We ran r²SCAN on DyRuGa3 (Pm-3m, No. 221) and found that its mean atomic volume is 17.3 Å3/atom.

We ran r²SCAN on Ti3Pd2Zn2 (R-3m, No. 166) and found that its mean atomic volume is 15.0 Å3/atom.

We ran r²SCAN+rVV10 on the 121Sb Mössbauer spectrum of In2SbAs (P-4m2) and found that its isomer shift (IS) at the Sb site relative to InSb is 0.59 mm/s, its Mössbauer quadrupole coupling of antimony is -1.71 mm/s, its principal component of the electric field gradient at the antimony site is 3.89 ×10²¹ V/m² and its EFG asymmetry parameter η at the Sb site is 0.00.

We ran r²SCAN on HfTa5C5 (C2/m) and found that its small-sphere absorption in water over the 400–700 nm range is 14 μm²/μm³ and its small-sphere absorption in water over the 700–1350 nm range is 5.9 μm²/μm³.

When mercury(II) metavanadate (Pbca, No. 61) is calculated with r²SCAN, the conduction-band effective mass along a is 1.8 m0, the electron effective mass along the b axis is 8.3 m0 and the conduction-band effective mass along c is 9.8 m0.

When Y5RhS4 (I4/mmm, No. 139) is calculated with r²SCAN, the stiffness matrix element C11 is 151 GPa, the stiffness matrix element C12 is 93.4 GPa, the stiffness matrix element C13 is 42.9 GPa, the stiffness matrix element C33 is 167 GPa, the stiffness matrix element C44 is 38.7 GPa and the stiffness matrix element C66 is 90.7 GPa.

We ran r²SCAN on Ca2MgAu3Ge4 (P-4m2, No. 115) and found that its ρλ product along the least favorable axis is 31.3 ×10⁻¹⁶ Ω m².

When BaPdF4 (Fddd, No. 70) is calculated with r²SCAN, the average electron effective mass is 7.20 m0.

We ran r²SCAN shifted to the HSE06 gap on V2O5 (Cc) and found that its static refractive index n(0) is 2.26, its high-frequency dielectric constant ε∞ is 5.11, its refractive index at 589 nm is 2.40, its static electronic birefringence is 0.100, its Δn at 589 nm is 0.162 and its νd is 11. Experimentally, V2O5 (Pmmn) has a refractive index of 2.42 and an electronic permittivity of 4.

We ran r²SCAN on C12H11NO6 (P-1, No. 2) and found that its non-SOC r2SCAN band gap is 2.44 eV.

When HgAt3 (C2, No. 5) is calculated with r²SCAN+rVV10, the Bader volume averaged over Hg sites is 28.7 Å3 and the Bader volume averaged over At sites is 48.1 Å3.

We ran r²SCAN on V6Cr5Al (Immm, No. 71) and found that its Js is 0.081 T and its spin polarization at the Fermi level is -51 %.